## WTe2, 2D form, uniaxial strain εyy = -0.8%, y in-plane and ⊥ shortest lattice vector
RPBE results
VBM depth below vacuum: 4.55 eV

## ordered MoS1.5Se0.5, 2D form, -0.5% in-plane biaxial strain
revPBE results
remark: doubtful
VBM depth below vacuum: 5.37 eV